First-principles data

At the r2SCAN+D3(BJ) level, Hf2TiSe6 (space group C2/m) shows a mean interatomic distance between hafnium and its 6 nearest neighbouring atoms of 2.656 Å.